Calculated properties

PBEsol gives SrGeP2O8 [C2/m] (+2.4% biaxial strain in the (001) plane, other dimensions held) a median energy of the optical transitions of 11.18 eV, an energy relative to the unstrained cell of 10.07 meV/atom and a mean in-plane stress, positive in tension of 5.751 GPa.
revTPSS predicts that tetragonal AlKSe₂ [I4/mcm] has a median energy of the optical transitions of 6.150 eV.
r2SCAN+D3(BJ) gives trigonal Sn₄HfS₄Se₆ [P3m1] ((0001) biaxial strain, ε = -1%) a median energy of the optical transitions of 5.053 eV, an energy relative to the unstrained cell of 2.428 meV/atom and a mean in-plane stress, positive in tension of -1.547 GPa.
r²SCAN gives monoclinic TaCsSb₂O₈ [C2/m] (using the CsTaAs₂O₈ cell parameters) a median energy of the optical transitions of 8.267 eV.
PBEsol predicts that rhombohedral LiNaGeTeO₆ [R3] has a median energy of the optical transitions of 9.283 eV.
SCAN+rVV10 gives monoclinic HSbS₂ [C2/m] a median energy of the optical transitions of 4.217 eV.
mBJ gives MgHg3Se2Te2 [Cmm2] a median energy of the optical transitions of 3.781 eV.
PBEsol gives orthorhombic AlAgO₂ [Pna2₁] ((001) biaxial strain, ε = +0.5%) a median energy of the optical transitions of 7.200 eV, an energy relative to the unstrained cell of 0.204 meV/atom and a mean in-plane stress, positive in tension of 0.694 GPa.
WC predicts that tetragonal CrAgLiO₄ [I4̄] has a median energy of the optical transitions of 5.134 eV.
HSE06+BSE gives rhombohedral CsICl₆ [R3̄] (-4.5% equibiaxial strain in (0001), other strain components zero) a median energy of the optical transitions of 7.449 eV.
MS0 predicts that MgCdAgInS4 [Cm] (+3.6% shear strain between [001] and [010]) has a median energy of the optical transitions of 6.207 eV.
PBEsol predicts that Mg4SnSiO8 [P3m1] has a median energy of the optical transitions of 9.877 eV.
PBEsol gives TiSn3S6Se2 [R-3m] a median energy of the optical transitions of 2.965 eV.
HSE06+BSE gives cubic perovskite NbKO₃ a median energy of the optical transitions of 5.264 eV.
r²SCAN predicts that tetragonal InSe [P4₁2₁2] has a median energy of the optical transitions of 4.009 eV.
MS1 gives tetragonal HfAgBaLiS₄ [P4̄2c] a median energy of the optical transitions of 6.093 eV.